DFT results

At the r2SCAN with spin–orbit coupling level, hole-type charge carriers in orthorhombic KSCN shows a thermoelectric power at 900 K and a carrier density of 1e+18 cm⁻³ of 757 μV K⁻¹, a thermoelectric power at 900 K and a carrier density of 1e+19 cm⁻³ of 558 μV K⁻¹, a thermoelectric power at 900 K and a carrier density of 1e+20 cm⁻³ of 361 μV K⁻¹ and a thermoelectric power at 900 K and a carrier density of 1e+21 cm⁻³ of 168 μV K⁻¹. According to HSE06 with spin–orbit coupling, negative charge carriers (e⁻) in monoclinic BaZrGe₂O₇ in C2 has a thermoelectric power at 300 K and a carrier density of 1e+18 cm⁻³ of -401 μV K⁻¹, a thermoelectric power at 300 K and a carrier density of 1e+19 cm⁻³ of -211 μV K⁻¹ and a thermoelectric power at 300 K and a carrier density of 1e+20 cm⁻³ of -68 μV K⁻¹.